Crystal	Space group	Case	Method	Remark	Result
Rb4MgCl6	R-3c	neutral Cl vacancy	r²SCAN+rVV10	-	neutral vacancy formation energy E_f for the highest-electronegativity element 4.93 eV; total magnetic moment difference (cell with one vacancy minus perfect cell) 1 Bohr magnetons
Sn2GeO6	P42/mnm	-	the study of doping limits (r²SCAN, against HSE06's band edges)	-	p-type doping limit above the VBM 0.73 eV; n-type pinning energy below the CBM -2.00 eV
Y2AcSeS3	Cmcm	-	DFT (r2SCAN)	-	formation energy per atom -2.4 eV atom⁻¹
(010)-oriented Cu₄Al₃ surface	Cmcm	-	DFT (r2SCAN)	-	work function Φ 4.5 eV
CeNb₂C₃	P3̄m1	-	DFT (r2SCAN)	-	formation energy per atom -0.5 eV atom⁻¹
(As4S5)(S8)3	P1	-	r²SCAN+rVV10	-	ρ_calc 2.25 g/cm3; energy relative to the most stable decomposition products 36 meV per atom; atomization energy per atom 3.09 eV atom⁻¹
(213̄0)-oriented Mg₂CdAs₂ surface	P6₃mc	-	DFT (r2SCAN)	-	E_surf 0.5 J/m^2
Na₂Zr₆C₅	P3̄m1	-	r²SCAN+rVV10	-	ρ_calc 4.92 g/cm3; energy relative to the most stable decomposition products 103 meV per atom; atomization energy per atom 6.63 eV atom⁻¹; total DOS at the Fermi energy 0.30 per eV per atom
MoPt2	Immm	(110) surface	DFT (r2SCAN)	-	work function Φ 5.2 eV
MgNiIr₅CdB₂	P2/m	-	DFT (r2SCAN)	the magnetic order is undecided	largest site-resolved magnetic moment 0.86 Bohr magnetons; spontaneous magnetization 0.09 T; magnitude of the spin polarization at the Fermi level 10 %; energy of the lowest non-ferromagnetic order relative to the ferromagnetic state -1 meV per magnetic atom
BaCuGe	P213	(201) surface	r²SCAN+rVV10	-	E_surf 0.8 J/m^2
KTiON	Pbca	-	DFT (r2SCAN)	-	net magnetic moment μ 0.0 Bohr magnetons per atom